Simulation summary

r2SCAN on r2SCAN+rVV10 geometries run on bare Ru(0001) slab, surface Ru atom (bonded to H and 9 Ru; level with the adsorbate-free surface's top heavy atom; one of 2 alike) beside intact adsorbed Mo(NMe2)4, surface coverage 0.99 nm⁻² finished: ground-state Bader charge of Ru = -0.02 e, Bader charge of Ru with the core hole (hole charge included) = -0.29 e